DFT results

* Na3LiAl4C4 (P-6m2): MS2 ΔEf 0.18 eV atom⁻¹
* AgYTe2 (C2/m): r2SCAN ΔEf -1.11 eV atom⁻¹
* VBr3 (C2/m): rVV10 ΔEf -1.18 eV atom⁻¹; vs experiment: VBr3 (R-3): formation enthalpy = -433.5 kJ/mol (298 K)
* PdK2S2 (Pbam): PBEsol ΔEf -0.92 eV atom⁻¹
* KO3Br (P2_1/m): LDA (remark: doubtful: it includes the strain energy of another functional's geometry) ΔEf -0.86 eV atom⁻¹; vs experiment: KO3Br (R3m): formation enthalpy = -360.2 kJ/mol, or -0.7466 eV/atom (298 K)
* Ga6NiSr (P4/mmm): r2SCAN ΔEf -0.42 eV atom⁻¹
* Sn3Mg3Se2Te4 (C2/m): SOGGA11 ΔEf -0.73 eV atom⁻¹
* C2H8NO2P (P21/c): r2SCAN+D3(BJ)-ATM ΔEf -0.67 eV atom⁻¹